## diamond-cubic Ge, Pb on a lattice site, electrically neutral
PBEsol results
remark: the host's gap nearly or wholly closes in this functional
stretching force constant between Pb and Ge (the 4 nearest Ge): 7.0 eV/Å²

## α-cristobalite SiO₂(101) surface with 4.9 single silanol groups per nm², band of the rock of CH3 bonded to C (mixed with the bend of CH bonded to two C and Hf; the higher in wavenumber of 2 such; 3 modes per cell) at the reacting site after the step O-H* + Hf(MeCp)2Me(OMe) → O-Hf(MeCp)2(OMe)* + CH4, computational cell 1.6 nm² in area
rev-vdW-DF2 results
remark: such values missed their lab check in r2SCAN+rVV10; the product may have lower forms
harmonic wavenumber (intensity-weighted mean): 1017 cm-1

## bare NiAl(110), F atom (bonded to W; F-W 1.88 Å) of intact adsorbed WF6, coverage 1.08 per nm²
PBEsol ΔSCF on r2SCAN+rVV10 geometries results
remark: not checked against measurements; partly dissociated, with a bond stretched by over 18%; may be in another magnetic state; at best metastable, as a reacted form is lower
core-level F 1s binding-energy shift (relative to F bonded to W in gaseous WF6, after adding the adsorbate-free surface's work function): -4.58 eV

## intermediate minimum on the potential energy surface for the gas-phase oxidative addition Ru(CH₂CHCHCH₂)(CO)₂ + SiH₂Cl₂ → RuH(CH₂CHCHCH₂)(SiHCl₂)(CO)₂, S = 0, new bonds formed and old bonds not yet broken
r2SCAN-D4//ωB97X-D3(BJ) results
remark: not checked against measurements
enthalpy at 298 K relative to the separated reactants: -128.1 kJ/mol

## gas-phase dissociative electron attachment e⁻ + tBuF → CH3CF(CH2)CH3 + H⁻, parent molecule: tert-butyl fluoride
PBE0-D3(BJ)//ωB97X-D3(BJ) results
remark: not checked against measurements
thermochemical threshold energy at 0 K: 3.65 eV

## bare TiN(100), reaction RuO4 → RuO3* + O* at a full inhibitor layer of ethanol (bound by EtOH → C2H5O* + ½ H2; 6.7 per nm²), 1.78 nm² cell
optB88-vdW//r2SCAN+rVV10 results
remark: not checked against measurements; a surface atom is drawn up, over an unknown barrier
reaction energy (from the separated reactants to the adsorbed products): -3.08 eV

## intermediate in the aqueous cleavage of the Ge-S bond of Ge(OH)3-SGeH3 (a cluster model of sulfur-passivated germanium) by water, 3 further explicit waters, in pure water, associative path; at this point: adduct
B3LYP-D4/C-PCM results
Ge-S distance (bond to the leaving group): 2.264 Å

## free-standing Hf₀.₅Zr₀.₅O₂ slab (parent phase: polar orthorhombic Pca21, orientation: (011), cation layers: 8), polar along c, Hf and Zr ordered in alternate layers, after adsorption of 3 HCl on each face of the 37 Å² cell
r2SCAN+rVV10 results
remark: the same calculation in HSE06 missed its lab check; it may have no barrier to the lower form; some molecules are loosely bound and turn easily; sensitive to the arrangement of H; only metastable; the k-mesh can miss a band edge
ionisation energy (from the bulk band edge, polarization's positive face): 7.77 eV
ionisation energy (from the bulk band edge, polarization's negative face): 9.97 eV

## dissociative electron attachment to gas-phase InClI₂ yielding Cl⁻ and InI₂
ωB97M-V//ωB97X-D3(BJ) results
remark: not checked against measurements
thermochemical threshold energy at 0 K: 0.05 eV

## gas-phase reaction ScCp2(NHMe) → ScCp2 + NHMe
PBE0-D3(BJ) results
remark: not checked against measurements
bond dissociation enthalpy at 298 K: 341.4 kJ/mol
reaction entropy at 298 K and 1 bar: 200 J/(mol K)

## the aqueous oxidation of the Ge-Ge bond of Ge(GeH3)F2-GeH3 (a cluster model of germanium) by peracetic acid, 3 further explicit waters, etchant at 1 mol/L, multistep oxidation
LC-ωPBE-D3(BJ)/SMD//B3LYP-D4 results
remark: this method missed its lab check
Gibbs energy of the reactant complex relative to the separated reactants (25 °C): 24.1 kJ/mol
Gibbs energy of the intermediate relative to the separated reactants (adduct, 25 °C): 44.1 kJ/mol
Gibbs energy of the second transition state relative to the separated reactants (Ge-O forms, Ge-Ge breaks and O-O breaks, 25 °C): 131.9 kJ/mol
Gibbs energy of the product complex relative to the separated reactants (25 °C): -358.8 kJ/mol

## amorphous InGaZnO4 of low density (5.24 g/cm³), O atom (bonded to 1 In and 3 Zn; 3.10 Å from the defect) at an O vacancy holding two H (charge 0; as two H on metals; the missing O was bonded to 2 In and 2 Zn; nearest metals Zn at 2.1 Å, In at 2.2 Å, Zn at 2.6 Å, In at 3.2 Å and Ga at 3.4 Å)
HSE06 on r2SCAN geometries results
remark: such values missed their lab check; a learned potential made the glass; includes a lasting rearrangement of the glass
quadrupole coupling C_Q of ¹⁷O: 2.14 MHz